At the r2SCAN meta-GGA level, tetragonal ScCa2Si2 (P4/mbm) (remark: the magnetic order is undecided) shows a maximum local moment m_max of 0.18 μB, a saturation magnetic polarisation J_s of 0.00 T, an abs((N_↑ − N_↓)/(N_↑ + N_↓)) at E_F of 0.00 % and an energy of the lowest non-ferromagnetic order relative to the ferromagnetic state of -2 meV per magnetic atom.
According to r2SCAN meta-GGA, Sn2Nb3O9 (I23) has a maximum local moment m_max of 0.16 μB, a saturation magnetic polarisation J_s of 0.06 T, an abs((N_↑ − N_↓)/(N_↑ + N_↓)) at E_F of 74 % and an energy of the lowest non-ferromagnetic order relative to the ferromagnetic state of 6 meV per magnetic atom.
At the r2SCAN meta-GGA level, monoclinic Hf11N15 (C2/m) (remark: the magnetic order is undecided) shows a maximum local moment m_max of 0.61 μB, a saturation magnetic polarisation J_s of 0.03 T, an abs((N_↑ − N_↓)/(N_↑ + N_↓)) at E_F of 100 % and an energy of the lowest non-ferromagnetic order relative to the ferromagnetic state of 0.0 meV per magnetic atom.
At the r2SCAN meta-GGA level, tetragonal FeV2 (I4/mmm) shows a maximum local moment m_max of 2.25 μB, a saturation magnetic polarisation J_s of 0.00 T, an abs((N_↑ − N_↓)/(N_↑ + N_↓)) at E_F of 0.00 % and an energy of the lowest non-ferromagnetic order relative to the ferromagnetic state of -12 meV per magnetic atom.
At the r2SCAN+U level, rhombohedral VCuO3 (R3c) shows a maximum local moment m_max of 0.63 μB, a saturation magnetic polarisation J_s of 0.00 T and an abs((N_↑ − N_↓)/(N_↑ + N_↓)) at E_F of 100 %.
At the r2SCAN+rVV10 level, orthorhombic AuNaCs3 (Cmcm) (remark: the magnetic order is undecided) shows a maximum local moment m_max of 0.01 μB, a saturation magnetic polarisation J_s of 0.01 T and an abs((N_↑ − N_↓)/(N_↑ + N_↓)) at E_F of 1 %.
According to r2SCAN meta-GGA, Fe3RuOs4 (Amm2) has a maximum local moment m_max of 2.54 μB, a saturation magnetic polarisation J_s of 0.00 T, an abs((N_↑ − N_↓)/(N_↑ + N_↓)) at E_F of 0.00 % and an energy of the lowest non-ferromagnetic order relative to the ferromagnetic state of -197 meV per magnetic atom.
At the r2SCAN+rVV10 level, Ag7Hg4AlSn3MoTe8Se8 (P1) shows a maximum local moment m_max of 2.46 μB, a saturation magnetic polarisation J_s of 0.00 T, an abs((N_↑ − N_↓)/(N_↑ + N_↓)) at E_F of 0.00 % and an energy of the lowest non-ferromagnetic order relative to the ferromagnetic state of -8 meV per magnetic atom.
According to r2SCAN meta-GGA, triclinic Mn12BP23 (P1) (remark: the magnetic order is undecided) has a maximum local moment m_max of 3.12 μB, a saturation magnetic polarisation J_s of 0.07 T and an abs((N_↑ − N_↓)/(N_↑ + N_↓)) at E_F of 16 %.
According to r2SCAN meta-GGA, tetragonal Ga14EuSiAs16 (I-42m) (remark: the magnetic order is undecided) has a maximum local moment m_max of 6.73 μB, a saturation magnetic polarisation J_s of 0.11 T and an energy of the lowest non-ferromagnetic order relative to the ferromagnetic state of 0.0 meV per magnetic atom.
According to r2SCAN meta-GGA, cubic Rh2Cd2O7 (Fd-3m) has a maximum local moment m_max of 0.71 μB, a saturation magnetic polarisation J_s of 0.32 T, an abs((N_↑ − N_↓)/(N_↑ + N_↓)) at E_F of 41 % and an energy of the lowest non-ferromagnetic order relative to the ferromagnetic state of 12 meV per magnetic atom.
According to r2SCAN+U+rVV10, trigonal CuN2O6 (P-3) (remark: the magnetic order is undecided) has a maximum local moment m_max of 0.69 μB, a saturation magnetic polarisation J_s of 0.08 T and an energy of the lowest non-ferromagnetic order relative to the ferromagnetic state of 0.0 meV per magnetic atom.
According to r2SCAN+U, Mg30CoFeO32 (P4/mmm) (remark: the magnetic order is undecided) has a maximum local moment m_max of 3.46 μB, a saturation magnetic polarisation J_s of 0.02 T and an energy of the lowest non-ferromagnetic order relative to the ferromagnetic state of -1 meV per magnetic atom.
At the r2SCAN+U level, Sr2FeAlO5 (Ima2) shows a maximum local moment m_max of 3.92 μB, a saturation magnetic polarisation J_s of 0.00 T and an energy of the lowest non-ferromagnetic order relative to the ferromagnetic state of -197 meV per magnetic atom.
At the r2SCAN+U level, triclinic BaFeS2O8 (P-1) (remark: the magnetic order is undecided) shows a maximum local moment m_max of 3.49 μB, a saturation magnetic polarisation J_s of 0.00 T and an energy of the lowest non-ferromagnetic order relative to the ferromagnetic state of 0.0 meV per magnetic atom.
At the r2SCAN meta-GGA level, orthorhombic Sn3Fe (Cmce) shows a maximum local moment m_max of 2.48 μB, a saturation magnetic polarisation J_s of 0.29 T, an abs((N_↑ − N_↓)/(N_↑ + N_↓)) at E_F of 7 % and an energy of the lowest non-ferromagnetic order relative to the ferromagnetic state of 5 meV per magnetic atom.